formula & space group & observed & method & bulk modulus B$_{0}$ [GPa] \\
\hline
Sc5GaN6 & Pmmm & - & r2SCAN & 214 \\
PbLa$_{2}$SrO$_{6}$ & R$\bar{3}$, no. 148 & - & PBEsol & 83 \\
cubic CaSiO$_{3}$ perovskite & - & bulk modulus 236 GPa (perovskite, X-ray diffraction compression) & AFQMC & 242 \\
Lu$_{4}$P$_{3}$Sb & Cmmm, no. 65 & - & r2SCAN & 86 \\